Simulation summary

HSE06+D3(BJ) run on BiSb3S6 (space group Cm), at 1.5 GPa finished: calculated band gap = 0.86 eV
TASK run on barium nickelate (space group No. 186) finished: calculated band gap = 1.55 eV
BLYP run on TiTaInC (space group No. 187) finished: calculated band gap = 0.00 eV
hybrid DFT (HSE06) run on MgTe (space group F-43m), +4.5% shear strain between [001] and [110] finished: calculated band gap = 3.11 eV; vs lab value: unstrained MgTe (zincblende, F-43m): band gap 3.4 eV (direct, low temperature)
HSE12 run on Rb3BrI2 (space group No. 164), on the lattice of K3BrI2 finished: calculated band gap = 5.38 eV
DD-r2SCANH run on open-framework silicon (Si24), -0.5% biaxial strain in the (010) plane finished: calculated band gap = 1.09 eV; vs lab value: unstrained Si (open-framework Si24, Cmcm): band gap 1.3 eV (quasidirect)
optB88-vdW run on C3Si5 (space group No. 160) finished: calculated band gap = 0.00 eV
hybrid DFT (HSE06) run on MgGeS2 (space group No. 186), on the lattice of MgSnS2 finished: calculated band gap = 2.15 eV
hybrid DFT (HSE06) run on Zr3WIn2C2 (space group P3m1) finished: calculated band gap = 0.00 eV
TM run on ScV3B8 (space group P6/mmm) finished: calculated band gap = 0.00 eV
r2SCAN-L run on Pb2SnSeTe2 (space group No. 44) finished: calculated band gap = 0.47 eV
DFT-LDA run on B2AsN (space group P-4m2), at 2 GPa finished: calculated band gap = 0.00 eV
HSE12 run on AgCdInSe3 (space group Cm) finished: calculated band gap = 1.05 eV
DFT-LDA run on Sn2ZrF8 (space group No. 12), +2.4% biaxial strain in the (001) plane finished: calculated band gap = 3.88 eV
DFT-LDA run on MgCd2Zn2Se5 (space group No. 119) finished: calculated band gap = 0.90 eV
RS-DDH run on BSeCl (space group No. 38) finished: calculated band gap = 3.80 eV
WC run on CsK3H4 (space group I4/mmm) finished: calculated band gap = 2.44 eV
hybrid DFT (HSE06) run on NaCaLaF6 (space group P3), -3% biaxial strain in the (0001) plane, other dimensions held finished: calculated band gap = 9.96 eV
hybrid DFT (HSE06) run on hafnon (hafnium orthosilicate) finished: calculated band gap = 6.78 eV; vs lab value: HfSiO4 (amorphous): band gap 6.0 eV
hybrid DFT (HSE06) run on SnSi3 (space group P3m1) finished: calculated band gap = 0.53 eV
PBEsol+D4 run on H3SBr (space group No. 160), -3% uniaxial strain along [1-100] finished: calculated band gap = 4.27 eV
DFT (r2SCAN) run on AlIn5N6 (space group No. 146) finished: calculated band gap = 0.63 eV
hybrid DFT (HSE06) run on La3Zn2Ga (space group No. 123), -1.5% biaxial strain in the (100) plane finished: calculated band gap = 0.00 eV
hybrid DFT (HSE06) run on V2Sn (space group No. 139), -2% biaxial strain in the (100) plane finished: calculated band gap = 0.00 eV
hybrid DFT (HSE06) run on NaTiSe2 (space group No. 119) (remark: doubtful) finished: calculated band gap = 1.38 eV
hybrid DFT (HSE06) run on magnesium selenide (space group No. 160), +1% uniaxial strain along [1-100] finished: calculated band gap = 3.60 eV; vs lab value: unstrained MgSe (zinc blende, F-43m): band gap 4.05 eV (300 K)
vdW-DF run on YZrZnCd (space group I4/mmm) finished: calculated band gap = 0.00 eV
DFT (r2SCAN) run on ScNb2B6 (space group P6/mmm) finished: calculated band gap = 0.00 eV
DD-r2SCANH run on Ba2Bi2O2Se3 (space group C2/m) finished: calculated band gap = 2.21 eV
GLLB-SC run on Ba2NBr (space group No. 166) finished: calculated band gap = 2.76 eV
DFT-LDA run on SrCaLi2P2 (space group No. 164) finished: calculated band gap = 1.07 eV
vdW-DF run on In5AlP5As (space group No. 156) finished: calculated band gap = 0.60 eV